formula & space group & case & method & remark & result \\
\hline
one H atom on free-standing graphene with a six-atom hole (one ring) whose 6 rim atoms each carry one H & - & at the landing position & HSE06-D3(BJ) on r²SCAN+rVV10 geometries & - & net spin moment 1 μB \\
monoclinic ZrO2 & P21/c & Si on Zr's site next to Si on Zr's site, charge -1, spin 1/2, about C1 symmetry, nucleus: Zr with 7 O at 2.07 to 2.26 Å, 3.37 Å from the atom with the most spin & r²SCAN on HSE06 geometries & this charge is never the stable one & net spin on the atom (in its Voronoi cell) 0.118 electrons \\